At the r2SCAN level, Ge on Ga's site next to a vacancy of N in wurtzite GaN (space group P63mc) (net spin 0 μB at charge +2 and 1 μB at charge +1, in a metastable form at charge +1) (remark: the pair isn't bound at some charges; such barriers missed their lab check, and real ones can be far lower) shows an electron capture barrier from Marcus theory (initial charge state +2) of 0.00 eV, a classical thermal barrier for hole capture from the 1D configuration-coordinate model, starting charge state +1 of 0.39 eV and a non-radiative hole-capture barrier by Marcus theory, starting from charge state +1 of 0.27 eV.

According to r2SCAN, Ti on Hf's site next to interstitial H in monoclinic HfO2 (space group P21/c) (net spin 1 μB at charge -2 and 2 μB at charge -3) (remark: the pair isn't bound at some charges; one charge would lose its carrier to a band; from an extrapolated curve; such barriers missed their lab check, and real ones can be far lower) has an electron capture barrier from Marcus theory (initial charge state -2) of 0.22 eV.

At the HSE06 level, a substitutional P impurity at the C site next to a native C interstitial in 4H-carborundum (C(h) site, total magnetization 0 μ_B (q = +1) and 1 μ_B (q = 0)) (remark: may be a broken-symmetry spin state; it has rearranged away from the named sites; other motions may carry the capture; such barriers missed their lab check, and real ones can be far lower) shows an electron capture barrier from Marcus theory (initial charge state +1) of 0.00 eV.

At the HISS level, a Se substitutional in carbon (C) (space group Fd3̄m) (net magnetization 0 μB (q = +2), 1 μB (q = +1)) (remark: the carrier changes its orbital on the way; such barriers missed their lab check, and real ones can be far lower) shows an electron capture barrier from Marcus theory (initial charge state +2) of 1.54 eV.

According to HISS, a vacancy of Al in θ-Al2O3 (space group C2/m) (on the Al site with 4 O neighbours at a mean 1.77 Å, net spin 3 μB at charge 0 and 2 μB at charge -1) (remark: the spin is unsure; such barriers missed their lab check, and real ones can be far lower) has a non-radiative hole-capture barrier by Marcus theory, starting from charge state -1 of 0.00 eV.

At the HSE06 level, a substitutional C impurity at the O site next to an O vacancy in beta-gallium sesquioxide (space group C2/m) (3-fold Ga-coordinated O site (mean distance 1.91 Å) and 4-fold Ga-coordinated O site (mean distance 2.01 Å), total magnetic moment 0 μB for q = 0 and 1 μB for q = -1) (remark: one charge is never the lowest (negative U); one vibration describes it poorly; from an extrapolated curve; such barriers missed their lab check, and real ones can be far lower) shows an electron capture barrier from Marcus theory (initial charge state 0) of 0.42 eV.

At the DD-r2SCAN level, an In vacancy next to an O vacancy in c-diindium trioxide (In site with O coordination number 6 and average bond distance 2.19 Å, supercell moment 1 μB for charge 0, 0 μB for charge -1) (remark: one charge is never the lowest (negative U); the host also self-traps holes; such barriers missed their lab check, and real ones can be far lower) shows a non-radiative hole-capture barrier by Marcus theory, starting from charge state -1 of 0.13 eV.

At the HISS level, a vacancy of P in zinc-blende GaP (space group F-43m) (net spin 0 μB at charge +1 and 1 μB at charge 0) (remark: one charge is never the lowest (negative U); one vibration describes it poorly; such barriers missed their lab check, and real ones can be far lower) shows an electron capture barrier from Marcus theory (initial charge state +1) of 0.12 eV.

According to HSE06, Mo on Zn's site in wurtzite ZnO (space group P63mc) (net spin 0 μB at charge +4 and 1 μB at charge +3) (remark: an unsure charge correction; such barriers missed their lab check, and real ones can be far lower) has an electron capture barrier from Marcus theory (initial charge state +4) of 0.24 eV, a classical thermal barrier for hole capture from the 1D configuration-coordinate model, starting charge state +3 of 0.10 eV and a non-radiative hole-capture barrier by Marcus theory, starting from charge state +3 of 0.10 eV.

According to r2SCAN, a substitutional Y impurity at the Zr site next to H at an interstitial site in ordered Hf₀.₅Zr₀.₅O₂ (space group Pc) (net magnetization 1 μB (q = -1), 0 μB (q = -2), metastable geometry for q = -1) (remark: one charge is never the lowest (negative U); such barriers missed their lab check, and real ones can be far lower) has an electron capture barrier from Marcus theory (initial charge state -1) of 0.09 eV.

According to r2SCAN, an Au substitutional next to Na at an interstitial site in c-elemental silicon (net magnetization 1 μB (q = +1), 0 μB (q = 0)) (remark: the spin is unsure; other motions may carry the capture; from an extrapolated curve; such barriers missed their lab check, and real ones can be far lower) has an electron capture barrier from Marcus theory (initial charge state +1) of 0.69 eV.

According to HISS, a substitutional Zn impurity at the Al site next to a N vacancy in w-aluminium nitride (net magnetization 1 μB (q = +1), 0 μB (q = 0)) (remark: such barriers missed their lab check, and real ones can be far lower) has an electron capture barrier from Marcus theory (initial charge state +1) of 2.36 eV, a classical thermal barrier for hole capture from the 1D configuration-coordinate model, starting charge state 0 of 0.20 eV and a non-radiative hole-capture barrier by Marcus theory, starting from charge state 0 of 0.13 eV.